r²SCAN predicts that the (010) facet of ordered CsCuS0.5Se0.5 in Amm2 (10.7 Å thin film) has an electron affinity of 0.9 eV.
HSE03 gives the (100) facet of Cd2OSe in Pnma (6.0 Å thin film) an electron affinity of 4.2 eV.
HSEsol predicts that a sheet of HgGaTeI in P3m1 (1 layer) (remark: doubtful) has an electron affinity of 3.7 eV.
PBEsol gives a nanosheet of TlMoOCl4 an electron affinity of 5.6 eV.
HSE06 predicts that the (010) facet of ordered InAs0.2Sb0.8 in Cm (4.6 Å thin film) has an electron affinity of 3.5 eV.
r²SCAN predicts that the (010) facet of ordered In0.2Ga0.8As in Cm (6.1 Å thin film) has an electron affinity of 4.7 eV.
PBEsol gives the (110) facet of AlTlFr2F6 in Fm-3m (12.9 Å thin film) an electron affinity of 2.0 eV.
HISS gives the (110) surface of AgAt in F-43m (9.4 Å film) an electron affinity of 3.8 eV.